First-principles data

Within Boltzmann equation in r2SCAN+rVV10, WMo3Se8 (space group P-6m2) is found to have a coherence fraction κ_C/(κ_P + κ_C) at room temperature from r2SCAN BTE calculations of 0.15 %, a ratio of maximum to minimum directional lattice thermal conductivity at room temperature from the Boltzmann transport equation with the r2SCAN functional of 33.34, a r2SCAN BTE phonon thermal conductivity κ_ph in the direction of poorest heat conduction at room temperature of 1.50 W/mK, a mean relative phonon linewidth at room temperature (BTE, r2SCAN) of 0.27 % and an average κ_lat (r2SCAN+vdW, 300 K) of 33.8 W/mK. Within r2SCAN, for the best-conducting or the mean polarisation, Si15C16P (space group I-43m) is found to have a photon energy at which the interband ε_2 reaches 1 for the best-conducting or the mean polarization of 3.02 eV and an energy ħω_pl of the lowest plasma resonance (highest-conductivity or mean polarisation) of 1.22 eV. Within PBEsol+U, on the structure from r2SCAN, of the electrons alone, at long wavelengths, PdUS2 (space group P21/c) is found to have a RI of 4.175 and an optical birefringence of 0.540. BaYbF4 (space group I4_1/amd) was studied in r²SCAN, where its magnetization M equals 0.0 μB/atom. In3Se4 (space group R-3m) (wavelength: 633, thickness: 10) was studied in r²SCAN, where its CIE 1976 colour parameter b* equals -5, its C* (CIE L*C*h) equals 6, its flat-surface absorptance averaged over the solar spectrum equals 61 %, its daylight transmittance at a film thickness of 10 nm equals 53 %, its hyperbolic bandwidth equals 0.74 eV and its reflectance contrast between polarisations at 633 nm equals 4 points. Within Eliashberg theory (on r2SCAN's linear response, with PBEsol's spin-orbit correction), Ta9W (space group Cmmm) (spin-orbit: if heavy) is found to have a r2SCAN superconducting coherence length in the clean limit, including any spin-orbit correction of 52 nm, a r2SCAN pairing gap variation over the Fermi surface, with spin-orbit correction if any of 31 % and a r2SCAN λ⟨ω²⟩ with spin-orbit correction where applied of 180 meV². Within r2SCAN+U, MgVSiO4 (space group Pnma) is found to have a calculated band-gap energy of 2.7 eV. Within r²SCAN, Co25Ni4 (space group I-43m) is found to have a theoretical density of 9.01 g/cc, an energy relative to competing phases of 72 meV per atom, an energy of cohesion of 4.66 eV atom⁻¹ and a density of states at the Fermi level of 0.96 per eV per atom. NiPd4O5 (space group Cccm) was studied in r2SCAN+U, where its theoretical density equals 7.70 g/cc, its energy relative to competing phases equals 32 meV per atom and its density of states at the Fermi level equals 0.04 per eV per atom. Zr2Si3 (space group Pmmn) was studied in r²SCAN, where its minimum eigenvalue of the electron-phonon resistivity tensor ρ_e-ph at room temperature equals 16.45 μΩ cm, its resistivity anisotropy ρ_max/ρ_min equals 2.59, its electrical resistivity due to phonon scattering at 77 K, calculated with Ziman's formula and the r2SCAN functional equals 1.93 μΩ cm, its temperature coefficient of the phonon-limited resistivity at room temperature in r2SCAN equals 0.404 % per K, its τ_Drude (300 K, r2SCAN) equals 15.9 fs and its unscreened plasma frequency ω_p from the r²SCAN functional equals 3.78 eV. zirconium monoxide(310) surface (space group Pm-3m) was studied in r²SCAN, where its E_surf equals 1.4 J/m². Within r²SCAN, uranium diboride (space group P6/mmm) is found to have a theoretical density of 12.90 g/cc, an energy relative to competing phases of -128 meV per atom, an energy of cohesion of 6.55 eV atom⁻¹ and a density of states at the Fermi level of 0.66 per eV per atom. Experiment gives it a density of 12.69 g/cm³ (hexagonal, theoretical (X-ray) density) and a cohesive energy of 430.3 kcal/mol (derived from the formation enthalpy). Within r²SCAN, Zn9Ga4Te11 (space group Pm) is found to have a theoretical density of 5.51 g/cc, an energy relative to competing phases of 22 meV per atom and an energy of cohesion of 2.54 eV atom⁻¹. Within r²SCAN, the (111) surface of Ta2Os4ZnSn (space group P4/mmm) is found to have an E_surf of 2.8 J/m². The (11-20) surface of Cu2CoAlO4 (space group P-3m1) (no spin) was studied in r²SCAN, where its E_surf equals 1.6 J/m². LiCu (space group P6/mmm) was studied in r²SCAN, where its atomic volume equals 16 Å3/atom.